Calculated properties

With RPBE, we obtain for Nb/Ni(111) (single adatom) a nearest-neighbour distance to Ni at the preferred adsorption site of 2.25 Å, an adatom z coordinate at its ground-state site, with the clean surface's topmost atom at z = 0 of 1.64 Å, a Bader partial charge at the energetically preferred site of 0.83 e, an absolute Hirshfeld spin moment of the adatom at its most stable site of 0.27 μ_B and a hcp versus fcc hollow energy difference, hcp minus fcc of -0.099 eV.